DFT results

- (01-12) face of α-AlF3 after addition of one AlF3 formula unit, ligand transfer F* + SOCl2 → Cl* + SOFCl, which hands Cl to the added Al atom (originally bonded to 5 F), 1.92 nm² cell: r²SCAN+rVV10 (remark: not checked against measurements) adsorption energy before reaction (negative if bound) -1.51 eV, reaction energy (from the separated reactants to the separated products) 0.52 eV, reaction energy (from the separated reactants to the adsorbed products, before desorption) -0.95 eV, desorption energy of the gaseous product 1.47 eV, reaction energy (from the separated reactants to the separated products, in the surface's lowest form found) 0.26 eV
- zircon-type HfSiO4, Mn substitutional on Hf, net spin 5 μB at charge +2 and 4 μB at charge +1: r2SCAN (remark: the spin is unsure; one vibration describes it poorly; one charge would lose its carrier to a band; from an extrapolated curve; such barriers missed their lab check, and real ones can be far lower) classical capture barrier from the configuration-coordinate curves (hole capture at charge +1) 0.59 eV, Marcus capture barrier (hole capture at charge +1) 0.57 eV
- shorted metal-insulator-metal capacitor with TaC(110) electrodes and a wurtzite AlN(0001) dielectric, 8 cation planes thick, rock-salt TaC strained to fit the film, abrupt single-domain model: PBEsol with a finer k-mesh on r²SCAN+rVV10 geometries (remark: the same calculation in HSE06 missed its lab check; an electrode reconstructed) electron barrier (interface that the polarization points away from) 2.21 eV, electron barrier (interface that the polarization points toward) 2.14 eV, hole barrier (interface that the polarization points away from) 2.00 eV, hole barrier (interface that the polarization points toward) 2.08 eV
- β-SiC, Mn substitutional on Si, 3C polytype, charge 0, spin 3/2, about Cs symmetry, nucleus: Si with 4 C at 1.88 to 1.89 Å, 3.08 Å from the atom with the most spin, mean of 2 alike: PBEsol on HSE06 geometries net spin on the atom (in its Voronoi cell) 0.013 electrons